## Al1 Ga1 N2 [P2/m]
DFT-PBE results
remark: doubtful: it includes the strain energy of another functional's geometry
total energy with respect to the Pm-ordered phase: 2.974 meV atom⁻¹

## Mg1 O4 Zn3 [Cc]
PW91 results
remark: doubtful: it includes the strain energy of another functional's geometry
total energy with respect to the Pm-ordered phase: -0.109 meV atom⁻¹

## GaAl3N4 [Cc]
WC results
remark: doubtful: it includes the strain energy of another functional's geometry
total energy with respect to the Pm-ordered phase: -0.456 meV atom⁻¹

## Ge2 S1 Se1 [Pmn2_1]
DFT-PBEsol results
remark: doubtful: it includes the strain energy of another functional's geometry
total energy with respect to the Pm-ordered phase: 0.321 meV atom⁻¹